GeH4 adsorbed on Si(111), with one Cl on each top Si atom, coverage 0.87 per nm², intact / r2SCAN+rVV10 (remark: not checked against measurements) / ΔE_ads (negative means binding): -0.14 eV
CH3 adsorbed on Si-terminated MnP-structured RhSi(011) (b < a < c) precovered with 12.6 Si nm⁻², supercell area of 1.58 nm² / rev-vdW-DF2 (remark: this method missed its lab check on clean surfaces; the search may have missed a lower arrangement of the layer) / binding energy to the surface (negative if bound): -2.69 eV / change in adsorption energy relative to the clean surface (positive = weaker binding): -0.05 eV
CH2CH2CH2CHCH ring adsorbed on Ir(100) / RPBE//rev-vdW-DF2 (remark: the same calculation in rev-vdW-DF2 missed its lab check) / binding energy to the surface (negative if bound): -0.53 eV / formation energy with CH4(g) and H2(g) as reference states: 4.85 eV
Ru(acac)2(CO)2 adsorbed on Ru(10-15) precovered with 10.6 B per nm², 1.69 nm² cell, acac: acetylacetonate / optB88-vdW//rev-vdW-DF2 (remark: the same calculation in rev-vdW-DF2 missed its lab check on clean surfaces; the surface itself rearranges; the search may have missed a lower arrangement of the layer) / binding energy to the surface (negative if bound): -2.86 eV